Compound & Symmetry & Case & Theory & Remark & WF [eV] \\
\hline
Sn2Se3 & R-3m & sheet, 2 layers & HSE06+D3(BJ) & - & 5.04 \\
orthorhombic Ti5Sn & Cmmm, #65 & (1 0 0) surface plane, 6.0-Å-thick slab & PBEsol & - & 3.99 \\
trigonal IrCu2 & P-3m1, #164 & (0001) surface plane, 18.8-Å-thick slab & WC & - & 5.25 \\
rhombohedral Sc2AsSe & R-3m, #166 & (11-20) surface plane, 5.7-Å-thick slab & r²SCAN & - & 3.55 \\
tetragonal PdS & P4_2/mmc, #131 & (1 0 1) surface plane, 6.0-Å-thick slab & r²SCAN+rVV10 & - & 5.93 \\
monoclinic Fr2N2Br & C2/m, #12 & (0 1 0) surface plane, 7.4-Å-thick slab & PBEsol & - & 1.83 \\
tetragonal CoTi2Ge2 & P4/mbm, #127 & (1 0 0) surface plane, 9.1-Å-thick slab & r²SCAN & - & 4.01 \\
rhombohedral SrCu2Sn & R-3m, #166 & (11-20) surface plane, 6.7-Å-thick slab & HSE06 & doubtful: this k-mesh is coarse for a metal & 3.92 \\